Computed values

According to DFT-HSE06, Hf at the Zn position in zinc-blende ZnTe has a (2+/+) charge transition level above the VBM of 1.00 eV, a (2+/+) charge transition level below the CBM of 1.32 eV, a (+/0) charge transition level above the VBM of 1.70 eV, a (+/0) charge transition level below the CBM of 0.62 eV, a (0/-) charge transition level above the VBM of 2.21 eV and a (0/-) charge transition level below the CBM of 0.11 eV.